Calculated properties

When Sr3Ti2SnO9 (P4/mmm) is calculated with rigid-ion Morse (force field), the volume is 12.5 Å³/atom. We ran GLLB-SC on ordered Hf0.5Zr0.5SnS4 (C2/m) (+1% strain applied along the [010] axis) and found that its mean electron mass is 0.26 m_e. We ran SevenNet-l3i5 (machine-learned potential) on HgSO4 (mercuric sulfate) (Pmn2_1) (fixed CdSO4 cell) and found that its bulk modulus is 67 GPa. We ran r²SCAN on F1 H1 Y1 (F-43m) (at 8 GPa) and found that its density of states within about 0.2 eV of the Fermi level is 0.360 states/eV per atom and its mean Fermi velocity is 4.845 10⁵ m/s.